DFT results

Calculations on Zr2Nb2CB3 (space group Cmmm) with MACE-MPA-0 (machine-learned potential) yield a Voigt–Reuss–Hill shear modulus of 142.1 GPa, an E_Hill of 355.5 GPa, a Hill-averaged Poisson ratio of 0.251, a vL (polycrystal) of 8.101 km/s, a shear sound speed (polycrystalline) of 4.673 km/s and a Debye temperature ΘD from the average sound velocity of 654.2 K.
With rVV10, we obtain for InGeTe3 (space group P-31m) a Voigt–Reuss–Hill shear modulus of 14.60 GPa, an E_Hill of 38.06 GPa, an elastic stiffness c11 of 61.62 GPa, an elastic stiffness c12 of 26.01 GPa and an elastic stiffness c13 of 21.96 GPa.
With PBEsol, we obtain for CsSrCO3F (space group P-6m2) a Voigt–Reuss–Hill shear modulus of 21.41 GPa, an E_Hill of 55.89 GPa, an elastic stiffness c11 of 82.18 GPa, an elastic stiffness c12 of 31.73 GPa and an elastic stiffness c13 of 28.54 GPa.
With MACE-MPA-0 (machine-learned potential), we obtain for Sr3Sc2Li2O5Se2 (space group I4/mmm) a Voigt–Reuss–Hill shear modulus of 45.15 GPa, an E_Hill of 112.2 GPa, an elastic stiffness c11 of 144.4 GPa, an elastic stiffness c12 of 74.63 GPa, an elastic stiffness c13 of 38.52 GPa and an elastic stiffness c33 of 92.37 GPa.
Calculations on Rh2CuAl5 (space group Pm) with MACE-MPA-0 (machine-learned potential) yield a Voigt–Reuss–Hill shear modulus of 58.54 GPa, an E_Hill of 153.5 GPa, a Hill-averaged Poisson ratio of 0.311, a vL (polycrystal) of 6.021 km/s, a shear sound speed (polycrystalline) of 3.152 km/s and a Debye temperature ΘD from the average sound velocity of 433.1 K.
With PET-MAD-S 1.6 (machine-learned potential), we obtain for ordered In0.5Ga0.5Sb (space group Pmc21) a Voigt–Reuss–Hill shear modulus of 24.02 GPa, an E_Hill of 61.11 GPa, a Hill-averaged Poisson ratio of 0.272, an empirical-model Hv of 3.627 GPa, a vL (polycrystal) of 3.710 km/s and a shear sound speed (polycrystalline) of 2.076 km/s.
With SevenNet-l3i5 (machine-learned potential), we obtain for InAl5As3Bi3 (space group P3m1) a Voigt–Reuss–Hill shear modulus of 15.13 GPa, an E_Hill of 40.62 GPa, an elastic stiffness c11 of 59.89 GPa, an elastic stiffness c12 of 30.23 GPa, an elastic stiffness c13 of 32.83 GPa and an elastic stiffness c33 of 80.04 GPa.
With SevenNet-0 (machine-learned potential), we obtain for Rb2ZnO2 (space group I4/mmm) a Voigt–Reuss–Hill shear modulus of 11.49 GPa, an E_Hill of 29.08 GPa, an elastic stiffness c11 of 29.20 GPa, an elastic stiffness c12 of 8.74 GPa, an elastic stiffness c13 of 14.45 GPa and an elastic stiffness c33 of 70.12 GPa.